First-principles data

HSE06 on r2SCAN geometries gives N on P's site at the In core of the 30° Shockley partial in InP (space group F-43m) (Burgers vector 1/6⟨112⟩, line along ⟨110⟩, glide plane (111), core structure: glide set, with its core atoms paired along the line, one defect per 16.7 Å of line) (remark: not checked against measurements) a most stable charge state (at the core, Fermi level 65% of the way up the gap) of 0.00 e and a most stable charge state (in the bulk, Fermi level 65% of the way up the gap) of 0.00 e.
HSE06 on r2SCAN geometries predicts that Ru on Si's site at the 90° Shockley partial in Si (space group Fd-3m) (Burgers vector 1/6⟨112⟩, line along ⟨110⟩, glide plane (111), core structure: glide set, with the double-period reconstruction, one defect per 15.4 Å of line) (remark: not checked against measurements) has a most stable charge state (at the core, Fermi level at mid-gap) of -1 e, a most stable charge state (in the bulk, Fermi level at mid-gap) of 0.00 e and a transition level above the bulk valence band (0/-1, at the core) of 0.53 eV.
HSE06 on r2SCAN geometries gives Cu_Si at the Si core of the basal-plane 90° Shockley partial dislocation in silicon carbide (SiC) (space group #186) (4H polytype, Burgers vector 1/3⟨1-100⟩, line along ⟨11-20⟩, glide plane (0001), core structure: glide set, with the single-period reconstruction, one defect per 12.3 Å of line) (remark: not checked against measurements) a most stable charge state (at the core, Fermi level at mid-gap) of -1 e, a most stable charge state (in the bulk, Fermi level at mid-gap) of -1 e, a transition level above the bulk valence band (+1/0, at the core) of 1.25 eV, a transition level above the bulk valence band (0/-1, at the core) of 1.41 eV, a transition level above the bulk valence band (+1/0, in the bulk) of 0.05 eV and a transition level above the bulk valence band (0/-1, in the bulk) of 1.23 eV.
HSE06 on r2SCAN geometries predicts that Sb_As at the As core of the 90° Shockley partial dislocation in gallium arsenide (GaAs) (space group #216) (Burgers vector 1/6⟨112⟩, line along ⟨110⟩, glide plane (111), core structure: glide set, with the double-period reconstruction, one defect per 16.0 Å of line) (remark: not checked against measurements) has a most stable charge state (at the core, Fermi level at mid-gap) of 0.00 e, a most stable charge state (in the bulk, Fermi level at mid-gap) of 0.00 e and a transition level above the bulk valence band (0/-3, at the core) of 0.99 eV.